Simulation summary

Calculations on a vacant O site (Va_O) in α-quartz SiO₂ (space group P3₂21, No. 154) (M_tot = 1 μ_B at q = +1, M_tot = 0 μ_B at q = 0, metastable state at q = +1) with HISS (remark: one charge is never the lowest (negative U); such values missed their lab check) yield a structural relaxation energy of the q = +1 state from the atomic positions of the q = 0 state of 1.94 eV, a S (q = +1, from the q = 0 geometry) of 45, a ħω_eff, charge state q = +1, along the +1/0 configuration coordinate of 38 meV, a structural relaxation energy of the q = 0 state from the atomic positions of the q = +1 state of 2.45 eV, a S (q = 0, from the q = +1 geometry) of 41 and a ħω_eff, charge state q = 0, along the +1/0 configuration coordinate of 56 meV.
With HSE06 hybrid DFT, we obtain for Rh on the Ga site (Rh_Ga) in ZnInGaO₄ (space group R3m, No. 160) a nearest-neighbour Rh–O distance, charge state +2 of 1.87 Å, a Δr(Rh) from the lattice site, q = +2 of 0.00 Å, a nearest-neighbour Rh–O distance, charge state +1 of 1.91 Å, a Δr(Rh) from the lattice site, q = +1 of 0.08 Å, a nearest-neighbour Rh–O distance, charge state 0 of 2.00 Å and a Δr(Rh) from the lattice site, q = 0 of 0.00 Å.